Simulation summary

r²SCAN run on diamond cubic Si, interstitial Mo atom, neutral charge state finished: shortest Mo–Si interatomic distance = 2.43 Å, bond-stretching force constant k between Mo and its nearest Si neighbor = 5.9 eV/Å², molybdenum–silicon separation for the 2nd through 4th closest neighboring silicon atoms = 2.44 Å, k_stretch(Mo–Si) for the 2nd–4th closest Si atoms to Mo = 5.9 eV/Å², distance from Mo to each of its 5th through 10th closest Si neighbors = 2.75 Å, Mo–Si stretching force constant for the 5th to 10th nearest Si atoms = 2.8 eV/Å²